First-principles data

Task: estimate the r²SCAN+rVV10 result for one Bi atom on a free-standing 1H-WS₂ sheet with a WS3 vacancy complex cut from the top side, three S neighbours of the missing W being absent (at the top of the penetration barrier).
Answer: deformation energy of the sheet 2.55 eV

Q: What does DFT (LDA) give for w-Al₀.₆₇Sc₀.₃₃N:Ga with Ga at 16.7% of cation sites (stress-free, single Al₂₄Sc₁₆Ga₈N₄₈ special quasirandom structure, collective polarization reversal through the hexagonal-BN-like intermediate) (remark: the same calculation in r2SCAN+rVV10 missed its lab check; real films switch at far lower fields)?
A: The intrinsic coercive field from the maximum slope of the switching path, forward is 11.5 MV/cm and the intrinsic coercive field from the maximum slope of the switching path, backward is 11.6 MV/cm.

Task: estimate the PBEsol on rescaled r²SCAN geometries result for a free-standing 0.63 nm thick (110) film of intermetallic RhAl (Pm3̄m, No. 221) (slab of 3 atomic layers, ordered N adlayer (8 atoms/nm²) on the top surface) (remark: functionals differ widely on its moments).
Answer: highest atom-resolved magnetic moment 0.00 Bohr magnetons

Q: What does HSE06 on r²SCAN geometries give for an O atom (bonded to 2 In and 1 Zn; 3.27 Å from the defect) at an O vacancy holding one H (charge -1; as H on metal; the missing O was bonded to 2 Ga and 2 Zn; nearest metals Zn at 2.0 Å, Ga at 2.0 Å, Zn at 2.0 Å, Ga at 2.4 Å and Zn at 3.3 Å) in InGaZnO₄ with an amorphous structure (remark: such values missed their lab check; a learned potential made the glass; metals trap two of the electrons, and in HSE06 such forms are almost never as stable as charge +1)?
A: The ¹⁷O quadrupole coupling C_Q (eQV_zz/h) is 5.10 MHz.

Q: What does ωB97M-V/C-PCM//B3LYP-D4 give for the aqueous cleavage of the Si-N bond of Si(NH2)3-N(SiH3)2 (a cluster model of silicon nitride) by NH2OH (by its O) (3 additional explicit water molecules, 1 M etchant, associative mechanism) (remark: this method missed its lab check)?
A: The complexation free energy at 25 °C (reactant complex minus separated reactants) is 31.5 kJ/mol, the ΔG‡(TS1) vs. separated reactants (Si–O formation, 25 °C) is 85.5 kJ/mol, the relative Gibbs energy of intermediate 1 (adduct, 25 °C, separated reactants = 0) is 19.0 kJ/mol, the G_rel of the 2nd TS (H transfer, 25 °C, reference: reactants at infinite separation) is 45.1 kJ/mol, the free energy of intermediate 2 (an adduct) with respect to the isolated reactants at 25 °C is 44.7 kJ/mol and the relative Gibbs energy of the third transition state (Si-O bond formation, 25 °C, separated reactants = 0) is 77.9 kJ/mol.

Task: estimate the DFT-r2SCAN result for wurtzite Al0.75Sc0.25N with Zn on 2.08% of the cation sites and Hf on 2.08% of the cation sites (stress-free, one quasi-random Al34Sc12HfZnN48 cell).
Answer: longitudinal wave velocity along the c axis at constant electric displacement 8.98 km s⁻¹

Q: What does rev-vdW-DF2//r²SCAN+rVV10 give for (010)-oriented NiSi (Pnma axes, b shortest) with 10.6 iodine atoms per square nanometer adsorbed on its previously bare surface (1.13 nm² supercell) (remark: a rebuilt layer, which a real surface needn't reach; the starting surface has a lower form)?
A: The work function Φ is 4.95 eV and the work function change relative to the unmodified surface is 0.08 eV.

Task: estimate the HSE06 at r²SCAN's lattice result for O substituting for N neighboring an O interstitial defect in β-Si₃N₄ (P6₃/m, No. 176) (charge -1, Cs symmetry, atom: the defect's O with the longer distance to its nearest Si, with 2 Si as neighbours) (remark: the structure may be metastable in r2SCAN).
Answer: Einstein frequency along the stiffest axis (all other atoms fixed) 879 cm-1

Q: What does r²SCAN-D4//ωB97X-D3(BJ) give for Cl⁺ fragment ion production via e⁻ + CoClBr → CoBr + Cl⁺ + 2e⁻ in the gas phase (remark: not checked against measurements)?
A: The thermochemical onset at 0 K is 17.32 eV.

Q: What does TASK on r²SCAN geometries give for boron-doped germanium (Fd-3m) with a substitutional dopant concentration of 6.8×10²⁰ cm⁻³ (1.56 at.%) (neutral dopants in a periodic supercell, undoped r2SCAN lattice parameters, without SOC, CBM taken at L) (remark: the same calculation in HSE06 missed its lab check)?
A: The blue shift of the absorption edge of the undoped host at the same hole concentration in jellium is 0.678 eV, the m*_opt (undoped host + jellium, same hole concentration) is 0.268 m0 and the unscreened plasma energy Ep of the host crystal with the same hole density compensated by jellium instead of dopant ions is 1.87 eV.

Q: What does rev-vdW-DF2 give for an ordered monolayer of the thiol C10H5F17S (R-SH → RS* + H*, R = 1H,1H,2H,2H-perfluorodecyl, H* on a surface anion) on bare wurtzite ZnO(10-10) (1-molecule cell, 2.98 molecules/nm²) (remark: this kind of calculation missed its lab check)?
A: The adlayer thickness from the outermost atom of the uncoated surface to that of the adsorbates, disregarding hydrogen is 12.5 Å.

Q: What does rev-vdW-DF2//r²SCAN+rVV10 give for the reaction O-[C4H12NSi]* + Hf(OtBu)4 → O-Hf(OtBu)3* + [C4H12NSi]OtBu (Hf(OtBu)4 = tetrakis(tert-butoxo)hafnium) at a full inhibitor layer of bis(dimethylamino)dimethylsilane (bound by SiMe2(NMe2)2 + H* → SiC4H12N* + C2H7N; 1.7 per nm²) on amorphous HfO2 with 6.7 OH per nm² (1.19 nm² cell) (remark: not checked against measurements; from a constrained structure, not a true saddle; one patch of a glass that a learned potential made)?
A: The ETS relative to the separated reactants is 1.66 eV.

Task: estimate the rev-vdW-DF2 result for the reaction Mo(s) + MoO2I2(g) → MoI2(s) + MoO2(s) (remark: this method missed its lab check, putting depositions too far uphill).
Answer: electronic contribution to the reaction energy -2.69 eV, Gibbs free energy change at 200 °C for gaseous reactants and products each at 1 bar -1.48 eV, Gibbs free energy change at 300 °C for gaseous reactants and products each at 1 bar -1.24 eV and Gibbs free energy change at 400 °C for gaseous reactants and products each at 1 bar -1.01 eV

Task: estimate the DFT-r2SCAN result for Al vacancy in ScAl (Pm-3m) (remark: not checked against measurements).
Answer: ΔVm 8.0 Å3, attempt frequency from Vineyard theory 77 THz and magnitude of the imaginary frequency at the saddle point 2.8 THz

Q: What does B2GP-PLYP-D3(BJ)//ωB97X-D3(BJ) give for gaseous CoCl2(C2H4)⁺ (quintet, cation of: dichloro(ethylene)cobalt) (remark: the triplet is spin-contaminated, so the true gap may differ much; a ground state's spin is unsure)?
A: The E(triplet) − E(quintet) is 0.28 eV.

Q: What does PBE0-D3(BJ)//ωB97X-D3(BJ) give for the gas-phase dissociative ionization e⁻ + AlMe2(vinyl) → AlMe(vinyl)⁺ + CH3 + 2 e⁻ (remark: not checked against measurements)?
A: The thermochemical onset at 0 K is 9.66 eV.

Q: What does r²SCAN + a Boltzmann size-effect model give for Ni5Al3 (Cmmm) ((010) top surface, current in that plane and perpendicular to [001], single crystal with fully diffuse surfaces, with the a axis shorter than b) (remark: not checked against measurements; its bulk resistivity comes from a calculation that missed its lab check)?
A: The film resistivity ρ at t = 5 nm, T = 295 K is 18.6 micro-ohm cm, the film resistivity ρ at t = 10 nm, T = 295 K is 15.0 micro-ohm cm and the film resistivity ρ at t = 20 nm, T = 295 K is 12.9 micro-ohm cm.

Task: estimate the LAK + Boltzmann transport with a constant mean free path result for Li2Ca2Ta3O10 (I4/mmm) (r2SCAN structure) (remark: not checked against measurements).
Answer: Δρ⊥/ρ0 (orbital, averaged over three axes, Bλ = 100 T·nm) 0.77 %, Δρ⊥/ρ0 (orbital, averaged over three axes, Bλ = 1000 T·nm) 45 %, orbital magnetoresistance with field parallel to current (average of three axes, B times mean free path = 100 T nm) 0.056 % and orbital magnetoresistance with field parallel to current (average of three axes, B times mean free path = 1000 T nm) 0.44 %

Task: estimate the DFT-r2SCAN result for CoSi₂ (cobalt silicide) (Fm3̄m, No. 225) (fluorite, under uniaxial compressive stress in the [110] direction) (remark: past the first instability in r2SCAN).
Answer: transverse strain perpendicular to the loading direction and to [001] at 6% compressive strain 0.9 %, transverse strain perpendicular to the loading direction and to [001] at 8% compressive strain 1.3 %, transverse strain perpendicular to the loading direction and to [001] at 10% compressive strain 1.8 %, transverse strain perpendicular to the loading direction and to [001] at 12% compressive strain 2.5 %, transverse strain perpendicular to the loading direction and to [001] at 12.5% compressive strain 2.7 % and transverse strain perpendicular to the loading direction and to [001] at 13% compressive strain 3.0 %

Task: estimate the r²SCAN-D4//ωB97X-D3(BJ) result for the gas-phase ligand exchange MoO2Br2 + Al(CH3)2Cl → MoO2BrCl + Al(CH3)2Br (remark: not checked against measurements).
Answer: ΔrH(298 K) 5.5 kJ/mol

Task: estimate the HSE06 (relaxed in HSE06) result for the O₂ interstitial in amorphous In-Zn oxide with a cation ratio of In:Zn = 5:1 (site: beside a void, form at q = 0: triplet O₂, metal bonds: none on either O) (remark: a learned potential made the glass; not checked against measurements, and a related check on crystals missed; one site in one model).
Answer: effective electron–electron correlation energy U 0.14 eV

Task: estimate the DFT-HSE06 result for an As vacancy near the interface of Al2O3 on cation-terminated In0.5Ga0.5As(001) (4.8 Å into the In0.5Ga0.5As from interface 2, the lower cation-terminated (001) face of In0.5Ga0.5As against Al2O3, at a site bonded to 2 Ga + 2 In) (remark: one site in one model; one charge is only metastable; this method missed its lab check; includes rebonding).
Answer: mass-weighted atomic displacement on charge capture or emission, ΔQ (+3/+1) 21.9 amu^½ Å

Task: estimate the r²SCAN ΔSCF on r²SCAN+rVV10 geometries result for a C atom (bonded to H, 2 C and Ru; one of 4 alike) of intact adsorbed tricarbonyl(1,3-cyclohexadiene)ruthenium on half-monolayer (2×1) phase of O in triply coordinated sites on Mo(110) (0.89 nm⁻² coverage) (remark: its lab check passed, but had no case like this; at best metastable, as a reacted form is lower).
Answer: C 1s binding energy (referenced to the Fermi level, calibrated to one measured line) 284.50 eV

Q: What does LAK on r²SCAN geometries give for SiGe (F-43m) with Al on 3.7% of the Ge sites (8.7×10²⁰ cm⁻³) (ordered alloy, periodic array of neutral dopants, at the undoped r2SCAN lattice, no spin-orbit coupling) (remark: not checked against measurements)?
A: The computed host Eg without dopants is 1.111 eV.